{"formula": "Cd3 Hg1 S4 Sn4", "sg": "Cm, No. 8", "case": "-1% uniaxial strain along [001]", "xc": "DFT-HSE06", "computed band gap [eV]": 0.00}
{"formula": "Cs3 Fr2 H6 Rb1", "sg": "Cm, No. 8", "xc": "DFT-PBEsol", "volume [Å³ per atom]": 30.3}
{"formula": "Cs2CdHgSb2", "sg": "P-6m2", "xc": "PET-MAD-S 1.6 (machine-learned potential)", "shear modulus (Hill average) [GPa]": 14.80, "Young's modulus (Hill average) [GPa]": 36.14, "elastic constant C11 [GPa]": 59.16, "elastic constant C12 [GPa]": 20.11, "elastic constant C13 [GPa]": 6.11, "elastic constant C33 [GPa]": 28.88}
{"formula": "AgHSe", "sg": "Aem2", "xc": "r2SCAN+D3(BJ)", "formation energy [eV per atom]": -0.03}